* rubidium silver telluride RbAg3Te2 in C2/m, no. 12: HSE06+D3 calculated smallest direct band-gap energy Eg,dir 1.09 eV, calculated band-gap energy (incl. SOC) 0.93 eV, ρ 6.91 g/cc, decomposition energy ΔEd (compound minus competing phases) -16 meV/atom